First-principles data

pyridine adsorbed on a free monolayer of MoS2, coverage 0.72 × 10¹⁴ cm⁻², molecular state by r²SCAN+rVV10 => shortest nonbonded distance from adsorbate C to surface S 3.38 Å